Calculations on a Zn atom (bonded to 5 O at 1.90 to 2.23 Å) in a-In–Ga–Zn–O with cation ratio In:Ga:Zn = 2:1:2 (non-defective cell, melt-quench realization 6) with LAK on r2SCAN geometries (remark: such values missed their lab check; a learned potential made the glass) yield a ⁶⁷Zn NMR quadrupolar coupling parameter C_Q of 26.4 MHz.

With LAK ΔSCF on r2SCAN geometries, we obtain for a Ga atom (neighbours O at 1.80, 1.81, 1.84 and 1.89 Å; nearest metal Ga at 3.13 Å; 2.36 Å from the defect) at interstitial H (charge +1; as a hydroxyl; nearest metals Ga at 2.4 Å, Zn at 2.5 Å, Zn at 2.5 Å, Ga at 2.6 Å and Ga at 2.8 Å) in amorphous GaZnO_x (Ga/Zn = 5/1) (remark: not checked against measurements; a learned potential made the glass; without the cell's charged background, about 0.2 eV higher per unit of positive charge) a Ga 2p binding energy relative to the average for gallium in the defect-free film of -0.19 eV.

With PBEsol ΔSCF on r2SCAN geometries, we obtain for Ge on Si's site next to P on Si's site in 4H-SiC [P63mc] (4H polytype, charge +1, on the Si site with 4 C at 1.89 to 1.90 Å and the Si site with 4 C at 1.88 to 1.89 Å, atom: C with 1 P at 1.81 Å, 2 Si at 1.91 Å and 1 Ge at 1.99 Å, 1.8 Å from the defect) (remark: such values missed their lab check) a ΔEB(C 1s) relative to the same site in the perfect lattice of 1.12 eV and a C 1s core-level binding energy shift relative to the average over C sites in the perfect crystal of 1.14 eV.

With r2SCAN with HSE06 band edges, we obtain for interstitial Pd in CuAu-ordered GaAlAs2 [P-4m2] (an ordered alloy) (remark: a lower state may be missing; a further charge may be stable) a highest stable defect charge state of 1 e and a lowest thermodynamically stable charge state of 0.00 e.